We ran PET-OMat-S (machine-learned potential) on neutral Mg on the In site (MgIn) (site 1 of 3) in Mg4AgIn5 (space group P4/mmm, #123) (40-atom cell, from the pure elements) (remark: doubtful: it relaxed to a cell whose proportions differ from the given one's by over 8%) and found that its defect formation enthalpy ΔH_f is 0.1 eV. We ran rVV10 on a neutral Nb-on-W antisite in NbWS3Te (space group Pm) (36-atom cell, from the pure elements) and found that its defect formation enthalpy ΔH_f is -0.9 eV. When neutral O at an interstitial site (O_{i}) in CoPdAs6 (space group C2/m, #12) (32-atom cell, from the pure elements) is calculated with AM05 (remark: doubtful: it includes the strain energy of another functional's geometry), the defect formation enthalpy ΔH_f is -0.6 eV. We ran hybrid DFT (HSE06) on neutral vanadium on the Mo site (next to 8 Mo) in VMo8 (space group I4/mmm, #139) (27-atom cell, Mo-rich) (remark: doubtful: it includes the strain energy of another functional's geometry) and found that its defect formation enthalpy ΔH_f is 0.0 eV.